Calculated properties

HSE06+D3 predicts that MgBe$_2$As$_2$ in P$\bar{3}$m1, #164 has a cell volume per atom of 15.0 Å^3/atom.
r²SCAN predicts that thallium metaniobate in Pm$\bar{3}$m, #221 has an averaged effective mass of the heavier carrier type (electron or hole) of 0.51 m_e.